Simulation summary

r²SCAN+rVV10 predicts that the previously adsorbate-free (111) face of Cu2O loaded with 4.8 HCl per square nanometer (1.24 nm² surface cell) (remark: a rebuilt layer, which a real surface needn't reach; from a provisional projection) has a mean ICOHP of the intact O–Cu back bonds before modification, for surface O bonded to 1 H of the added atoms of -3.27 eV and an avg. ICOHP (O–Cu back bonds, intact), after modification, surface O bound to 1 added H of -2.63 eV.